Calculated properties

crystal & method & remark & result \\
\hline
amorphous Ti46Hf27Zr27 oxide & r2SCAN & a learned potential made the glass & ε(0) 25.9 \\
amorphous Al56K26Si18 oxide & r2SCAN & a learned potential made the glass & ε(0) 6.80 \\
non-crystalline 38.2Ga2O3·47.3HfO2·14.5Al2O3 & r2SCAN & a learned potential made the glass & ε(0) 12.9 \\
non-crystalline Ge32Te8Se60 & r2SCAN & a learned potential made the glass & ε(0) 9.41 \\
amorphous Al59Hf41 oxide & r2SCAN & a learned potential made the glass & ε(0) 12.9 \\
non-crystalline Si6As5Te10Se79 & r2SCAN with HSE06's shift & a learned potential made the glass; this method failed a lab check: Tauc gap, between like materials & calculated Tauc-plot optical bandgap 1.28 eV \\
non-crystalline Si73H27 (at.%, mass density 2.046 g cm⁻³) & r2SCAN+rVV10 & a learned potential made the glass & elastic modulus (E) 80.3 GPa; average coordination number 3.98; average nearest-neighbor bond length 2.345 Å; energy of formation 0.213 eV per atom; pressure (−Tr(σ)/3) 1.2 GPa \\
amorphous Si54Ba23Al12Mg11 oxide & r2SCAN & a learned potential made the glass & ε(0) 7.54 \\
non-crystalline 45SnO2·21.7In2O3·19.4Al2O3·14Ga2O3 & r2SCAN with HSE06's shift & a learned potential made the glass & refractive index (633 nm) 1.951 \\
a-Fe73B22C5 & r2SCAN & a learned potential made the glass & density 7.218 g/cm^3; average coordination number 11.8; average nearest-neighbor bond length 2.427 Å; energy of formation 0.0439 eV per atom \\
non-crystalline 70.3ZrO2·21.2Al2O3·8.5TeO2 & r2SCAN with HSE06's shift & a learned potential made the glass & calculated Tauc-plot optical bandgap 4.89 eV; refractive index (633 nm) 2.023 \\
non-crystalline (ZrO2)0.89(TiO2)0.11 & r2SCAN with HSE06's shift & a learned potential made the glass & calculated Tauc-plot optical bandgap 4.42 eV; refractive index (633 nm) 2.232 \\
non-crystalline (HfO2)0.54(SiO2)0.23(ZrO2)0.23 & r2SCAN+rVV10 & a learned potential made the glass & density 6.764 g/cm^3; elastic modulus (E) 117 GPa; avg. CN of cations 5.70; average nearest-neighbor bond length 2.029 Å; energy of formation -3.51 eV per atom \\
amorphous Si12S59Se29 & r2SCAN+rVV10 & a learned potential made the glass & density 2.616 g/cm^3; elastic modulus (E) 10.2 GPa; average coordination number 2.24; average nearest-neighbor bond length 2.173 Å; energy of formation -0.150 eV per atom \\
amorphous Ti59Zr22Bi19 oxide & r2SCAN with HSE06's shift & a learned potential made the glass & calculated Tauc-plot optical bandgap 3.83 eV; refractive index (633 nm) 2.369 \\
non-crystalline 68.1Ga2O3·31.9ZnO & r2SCAN+rVV10 & a learned potential made the glass & density 5.197 g/cm^3; elastic modulus (E) 105 GPa; avg. CN of cations 4.46; average nearest-neighbor bond length 1.907 Å; energy of formation -1.93 eV per atom \\
non-crystalline Si0.41B0.24Al0.18La0.17O1.283N0.282 & r2SCAN+rVV10 & a learned potential made the glass & density 3.336 g/cm^3; elastic modulus (E) 83.4 GPa; avg. CN of cations 4.39; average nearest-neighbor bond length 1.902 Å; energy of formation -2.69 eV per atom \\
non-crystalline As28Se72 & r2SCAN+rVV10 & a learned potential made the glass & density 4.329 g/cm^3; elastic modulus (E) 13.7 GPa; average coordination number 2.28; average nearest-neighbor bond length 2.408 Å; energy of formation 0.00322 eV per atom \\
amorphous Ge37Sb29Se34 & r2SCAN with HSE06's shift & a learned potential made the glass; this method failed a lab check: Tauc gap, between like materials & calculated Tauc-plot optical bandgap 0.471 eV \\
non-crystalline Si22C18N21H39 (at.%, mass density 2.007 g cm⁻³) & r2SCAN & a learned potential made the glass & ε(0) 5.47 \\
non-crystalline Al0.44Y0.23Hf0.19Si0.14O1.473N0.128 & r2SCAN & a learned potential made the glass & ε(0) 12.2 \\
non-crystalline Ge21Sb10Te9Se60 & r2SCAN with HSE06's shift & a learned potential made the glass; this method failed a lab check: Tauc gap, between like materials & calculated Tauc-plot optical bandgap 1.57 eV \\
non-crystalline 72.4In2O3·17.2SiO2·10.3SnO2 & r2SCAN & a learned potential made the glass & ε(0) 14.6 \\
non-crystalline 33.8B2O3·46.2MgO·20Al2O3 & r2SCAN & a learned potential made the glass & ε(0) 6.50 \\
non-crystalline 62.8In2O3·14.2Ga2O3·23MgO & r2SCAN & a learned potential made the glass & ε(0) 15.0 \\
non-crystalline Si0.83Sr0.17O0.452N0.918 & r2SCAN with HSE06's shift & a learned potential made the glass & calculated Tauc-plot optical bandgap 4.79 eV; refractive index (633 nm) 1.864 \\
non-crystalline Al0.91Hf0.09O0.678N0.578 & r2SCAN+rVV10 & a learned potential made the glass & density 3.931 g/cm^3; elastic modulus (E) 195 GPa; avg. CN of cations 4.40; average nearest-neighbor bond length 1.884 Å; energy of formation -2.34 eV per atom \\
amorphous Ta45Zr36Ti19 oxide & r2SCAN+rVV10 & a learned potential made the glass & density 6.421 g/cm^3; elastic modulus (E) 111 GPa; avg. CN of cations 6.09; average nearest-neighbor bond length 2.034 Å; energy of formation -3.29 eV per atom \\
non-crystalline 49.2Ta2O5·17.5Al2O3·23.3SiO2·10TiO2 & r2SCAN+rVV10 & a learned potential made the glass & density 6.073 g/cm^3; elastic modulus (E) 97.4 GPa; avg. CN of cations 5.14; average nearest-neighbor bond length 1.886 Å; energy of formation -3.05 eV per atom \\
non-crystalline 23.5Al2O3·43.2HfO2·33.3BaO & r2SCAN & a learned potential made the glass & ε(0) 12.4 \\
non-crystalline 92HfO2·8BaO & r2SCAN with HSE06's shift & a learned potential made the glass & calculated Tauc-plot optical bandgap 5.52 eV; refractive index (633 nm) 2.056 \\
non-crystalline 84.4HfO2·15.6Al2O3 & r2SCAN+rVV10 & a learned potential made the glass & density 8.130 g/cm^3; elastic modulus (E) 155 GPa; avg. CN of cations 5.97; average nearest-neighbor bond length 2.044 Å; energy of formation -3.60 eV per atom \\